compound	system	theory	remark	Bader charge on Ne [e]	maximum host-atom displacement [Å]	energy cost of deforming the glass [eV]
glassy ZnSnO₃	one Ne atom, at one cell's bottleneck, in a ring of 4 Sn, 1 Zn and 5 O atoms, centred 1.63 Å from the nearest atom of the undisturbed glass, closest contact Ne to O 2.20 Å, at the transition state	r²SCAN+rVV10	a learned potential made the glass; the energy may include a settling of the glass	-0.07	0.61	0.87